1. α-cristobalite SiO2(101) with 4.9 single Si-OH groups per nm², reaction O-Ru(EtCp)* + H2O → O-Ru(OH)* + EtCpH (co-reactant's ligand exchange; following O-H* + Ru(EtCp)(dmpd) → O-Ru(EtCp)* + Hdmpd; the grafted Ru is bonded to one O and one OH of the surface; dmpd = 2,4-dimethylpentadienyl), 1.63 nm² surface cell: transition-state theory on RPBE//r²SCAN+rVV10 (remark: r2SCAN+rVV10 missed its lab check on barriers; a lower path may exist; a spin crossing wasn't calculated; the products lie above the transition state) lg(k/s⁻¹), adsorbed state → TS, at 300 °C 3.6, lg(k/s⁻¹), adsorbed state → TS, at 400 °C 4.8
2. formation of dissolved [Co(HPO4)(H2O)5] from [Co(H2O)6]²⁺ and HPO4²⁻ in water with release of H2O, ligand, in any protonation state: phosphate: ωB97M-V/C-PCM//B3LYP-D4 with no outer waters (remark: the same calculation in ωB97M-V/SMD missed its lab check; a structure keeps a stray imaginary mode) decadic logarithm of the complexation constant at 25 °C 21.2
3. loss of I⁻ from LuI2 on gas-phase electron attachment to leave neutral LuI: CCSD(T)//ωB97X-D3(BJ) (remark: not checked against measurements) thermodynamic threshold energy at 0 K 0.03 eV
4. tetragonal rutile tin dioxide, N_O–V_O, charge +2, spin 1/2, about C2v symmetry, nucleus: Sn with 5 O at 2.03 to 2.06 Å and 1 N at 2.25 Å, 2.25 Å from the atom with the most spin: DD-PBE0 on HSE06 geometries spin-up minus spin-down electron count in the atom's Voronoi cell -0.004 electrons